We ran harmonic transition-state theory on r2SCAN+rVV10//rev-vdW-DF2 on the reaction H2* → 2 H* on Mo(110) precovered with 2.9 (CH3)3CN per nm² (1.75 nm² cell) (remark: the same calculation in rev-vdW-DF2 missed its lab check on clean surfaces' barriers; an adsorbed state may be short-lived; it may split as it lands) and found that its log10 of the forward rate constant in s⁻¹ (200 °C) is 13.0, its log10 of the forward rate constant in s⁻¹ (300 °C) is 13.0 and its log10 of the forward rate constant in s⁻¹ (400 °C) is 13.0.
When the conversion of adsorbed CH3C(O)O and adsorbed oxygen into adsorbed CH2C(O)O and adsorbed OH on Ru(10-11) is calculated with harmonic transition-state theory on rev-vdW-DF2 (remark: this method missed its lab check on barriers), the log10 of the forward rate constant in s⁻¹ (200 °C, per site at unit coverages) is -2.5, the log10 of the forward rate constant in s⁻¹ (300 °C, per site at unit coverages) is 0.0, the log10 of the forward rate constant in s⁻¹ (400 °C, per site at unit coverages) is 1.7 and the log10 of the backward rate constant in s⁻¹ (300 °C, per site at unit coverages) is 4.7.